Simulation summary

According to HSE06 hybrid DFT, the (100) face of FrLiHgSe2 (I-4m2) (6.6 Å film) has an E_vac − E_CBM of 3.1 eV.

According to DFT-LDA, a two-dimensional (2D) nanosheet of ZrTiSnS6 (R3) (2 layers) (remark: doubtful: the cells may differ in a second way, such as a distortion that only some of them made, so their differences needn't come from the stated change) has an E_vac − E_CBM of 6.3 eV.

According to r2SCAN+rVV10, the (010) face of BeGeN2 (Pna21) (11.8 Å film) has an E_vac − E_CBM of 3.3 eV.

At the r2SCAN meta-GGA level, the (100) face of Cs2PdH4 (P42/mnm) (6.1 Å film) shows an E_vac − E_CBM of 0.8 eV.

According to PBEsol+D3, the (100) face of BaMgO2 (P4/nmm) (5.9 Å film) has an E_vac − E_CBM of 1.6 eV.

According to DFT (PBEsol), the (100) face of CuInTe2 (Pmn21) (4.4 Å film) has an E_vac − E_CBM of 4.3 eV.

According to DFT (PBEsol), the (001) surface of CsBeF3 (P212121) (12.9 Å film) has an E_vac − E_CBM of 0.7 eV.

At the SCAN level, the (100) face of ordered AlP0.5As0.5 (Pca21) (13.6 Å film) shows an E_vac − E_CBM of 4.1 eV.

According to optPBE-vdW, the (100) face of CuAsTe3 (Cmc21) (8.5 Å film) has an E_vac − E_CBM of 4.5 eV.

According to r2SCAN meta-GGA, the (11-20) face of ZrPd2O6 (P-31m) (10.2 Å film) has an E_vac − E_CBM of 6.4 eV.

At the HSE06 hybrid DFT level, the (11-20) face of LaTlSeTe (R3m) (8.9 Å film) shows an E_vac − E_CBM of 2.6 eV.

At the HSE06 hybrid DFT level, the (100) face of Cs2Te3 (Immm) (8.8 Å film) shows an E_vac − E_CBM of 2.5 eV.

According to HSE06 hybrid DFT, the (010) face of Ga4NP2As (Cm) (3.7 Å film) has an E_vac − E_CBM of 3.1 eV.

According to HSE06 hybrid DFT, the (110) face of KSrRhH6 (F-43m) (5.4 Å film) has an E_vac − E_CBM of 1.1 eV.

At the HSE06 hybrid DFT level, the (100) face of Ca3HfZr2N6 (C2/m) (7.0 Å film) shows an E_vac − E_CBM of 1.9 eV.

According to r2SCAN meta-GGA, the (10-11) face of BaGa3 (P63/mmc) (3.6 Å film) has an E_vac − E_CBM of 3.6 eV.

At the r2SCAN meta-GGA level, the (11-20) face of InAl3As3Sb (R3m) (8.4 Å film) shows an E_vac − E_CBM of 4.0 eV.

At the HSE06 hybrid DFT level, the (010) face of fergusonite GdTaO4 (C2/c) (11.0 Å film) shows an E_vac − E_CBM of 2.7 eV.

According to r2SCAN meta-GGA, a thin (110)-oriented layer of LaCN2F (about 13 Å thick (on the ordered crystal's own axes), with Cl for the outermost F) has an E_vac − E_CBM of 3.1 eV.

At the r2SCAN+rVV10 level, the (11-20) face of SrCoSeO6 (P312) (4.9 Å film) shows an E_vac − E_CBM of 5.7 eV.

At the r2SCAN+D3(BJ) level, a sheet of Mo2S2SeTe (Cm) (2 layers) (remark: doubtful) shows an E_vac − E_CBM of 4.9 eV.

At the HSE06 hybrid DFT level, the (11-20) surface of Ca2NH (R-3m) (10.6 Å film) shows an E_vac − E_CBM of 1.3 eV.

At the DFT (PBEsol) level, the (100) face of Rb2NaZrOF5 (I4mm) (12.3 Å film) shows an E_vac − E_CBM of 1.7 eV.

According to r2SCAN+rVV10, the (100) face of tetragonal AgTaO3 (11.0 Å film) has an E_vac − E_CBM of 3.7 eV.

According to DFT-LDA, the (110) surface of Mg2CdN2 (I4/mmm) (6.6 Å film) has an E_vac − E_CBM of 3.9 eV.

According to HSE06+D3(BJ), a two-dimensional (2D) nanosheet of RuInI6 (C2) (1 layer) has an E_vac − E_CBM of 5.2 eV.

At the MS2 level, the (100) face of AcHO2 (P21) (4.2 Å film) shows an E_vac − E_CBM of 1.4 eV.

According to DFT-LDA, the (100) surface of BaZnO2 (Pnma) (14.9 Å film) has an E_vac − E_CBM of 2.0 eV.

According to r2SCAN meta-GGA, the (11-20) face of SrPb2Te3 (P-3m1) (6.9 Å film) has an E_vac − E_CBM of 3.7 eV.

At the DFT-LDA level, the (110) face of Cu2HgGeS2Te2 (Fmm2) (11.6 Å film) shows an E_vac − E_CBM of 4.6 eV.

At the DFT (PBEsol) level, the (110) surface of In2V2O7 (C2/m) (15.4 Å film) shows an E_vac − E_CBM of 5.5 eV.

At the r2SCAN+D3(BJ) level, a two-dimensional (2D) nanosheet of InSb3S6 (P21/m) (1 layer) shows an E_vac − E_CBM of 4.5 eV.